Q: What does r²SCAN give for a neutral O monovacancy (V(O)) in Ca₃In₂O₆ in Pmc2₁?
A: The change of the net moment by a vacancy is 0.00 μB.